[rev-vdW-DF2] IrF(ads) on B-precovered Ir(111) with an B areal density of 23.3 × 10^14 cm⁻², 1.03 nm² of surface per periodic cell (remark: the surface itself rearranges; the search may have missed a lower arrangement of the layer): net QTAIM charge on the adsorbate = -0.76 e, ΔΦ (after minus before adsorption) = 0.48 eV, upper end of the adsorbate's harmonic vibrational spectrum = 576 1/cm
[rev-vdW-DF2] N2 on Ru(0001) with 0.6 p-cymene nm⁻² preadsorbed, 1.59 nm² cell, cymene: p-cymene: net QTAIM charge on the adsorbate = -0.29 e, ΔΦ (after minus before adsorption) = 0.09 eV, upper end of the adsorbate's harmonic vibrational spectrum = 2094 1/cm